| crystal | case | method | lattice constant a [Å] | mean distance to the nearest neighbour [Å] | height between the outermost atoms [Å] | spacing of the two layers' centres [Å] |
|---|---|---|---|---|---|---|
| TiSeTe | 2D form, two monolayers in the same orientation, selenium above tellurium | PBE+D3(BJ) | 3.574 | 2.609 | 10.23 | 6.917 |